crystal & space group & case & theory & result \\
\hline
C6 Cr23 & No. 225 & rhodium replacing chromium (3-fold site), site fraction 1/23 & DFT-r2SCAN & electronic density of states near the Fermi level (within about 0.4 eV) 0.815 states/eV per atom \\
Nb3Pd2 & I4/mmm & (101) surface, 8.3 Å film & HISS & electronic density of states near the Fermi level (within about 0.2 eV) 0.649 states/eV per atom \\
(100)-oriented Ca2 Ga1 Ir2 surface & No. 71 & 4.0 Å thick & TM & theoretical VBM–CBM gap 0.00 eV \\
Br6 Ca2 Hg1 & No. 12 & 2D form, 1-layer slab & HSE06+D3(BJ) & theoretical VBM–CBM gap 3.50 eV \\
Pb8 S5 Se3 & No. 10 & bromine replacing selenium (site 1 of 2), site fraction 1/6 & r²SCAN+rVV10 & theoretical largest energy gap near the Fermi level 0.567 eV; theoretical HOMO-LUMO energy gap ΔE$_{HL}$ 0.000 eV \\
cesium hexafluoroiodate(V) & No. 148 & (11-20) facet, 12.2 Å thick & DFT-HSE06 & CBM depth below vacuum 2.79 eV \\
Ba2 Cu1 Ge4 Pt3 & No. 21 & cobalt replacing platinum (4-fold site), site fraction 1/9 & DFT-PBEsol & electronic density of states near the Fermi level (within about 0.4 eV) 0.545 states/eV per atom \\
Mn3GeC & Pm-3m & Zn substituting for Ge, 1 in 7 & DFT-PBEsol & lattice constant a 3.747 angstrom; mean dopant–neighbour distance over the 12 closest atoms 2.687 angstrom; ΔV$_{atom}$/V$_{atom}$ 0.281 % \\
Al2 Ir3 Rh1 W2 & No. 107 & - & PET-MAD-S 1.6 (machine-learned potential) & Hill shear modulus 144.8 GPa; Young's modulus (Voigt–Reuss–Hill average) 359.0 GPa; Γ-point frequency of the computational cell's topmost phonon branch 376.6 cm⁻¹; alloy formation enthalpy from the P4/mmm parent compounds WRh$_{2}$Al and WIr$_{2}$Al -6.795 meV per atom; ν$_{H}$ 0.240; v$_{L}$ (polycrystal) 5.124 km s⁻¹ \\
(010)-oriented Ca2 P1 Pt1 surface & No. 38 & 6.4 Å thick & DFT-PBEsol & E$_{surf}$ 0.96 J m-2 \\
I6 Li2 Se1 & No. 148 & 2D form, 1-layer slab & HISS+SOC & CBM depth below vacuum 4.46 eV \\
(101)-oriented Hf4 Ti1 Zn5 surface & No. 123 & 12.6 Å thick & DFT-PBEsol & theoretical VBM–CBM gap 0.00 eV \\